Simulation summary

## tetragonal Ni6AsTe2 (space group I4mm)
r2SCAN meta-GGA results
mean net atomic charge of Ni from Bader analysis: 0.06 e
mean net atomic charge of As from Bader analysis: -0.20 e
mean net atomic charge of Te from Bader analysis: -0.08 e

## tetragonal La2Cu4GaGe3 (space group P-4m2)
r2SCAN meta-GGA results
La 5d orbital occupancy per atom: 2.3
normalized first moment of the occupied La 5d projected density of states about E_F: -2.57 eV
La 4f orbital occupancy per atom: 0.2
normalized first moment of the occupied La 4f projected density of states about E_F: -1.86 eV
Cu 3d orbital occupancy per atom: 9.7
normalized first moment of the occupied Cu 3d projected density of states about E_F: -3.39 eV

## monoclinic Cs2Mg(SCN)4·2H2O (space group C2/c)
r2SCAN+rVV10 results
CBM effective mass: 1.80 m0

## rhombohedral Mg3PN (space group R-3c)
r2SCAN meta-GGA results
mean atomic volume: 14.4 Å³/atom